PET-MAD-S 1.6 (machine-learned potential) predicts that SnSi2Ge5 [P-42m] has an energy of mixing from Si3Ge5 and Sn3Ge5 in the P-43m structure of 30.35 meV/atom.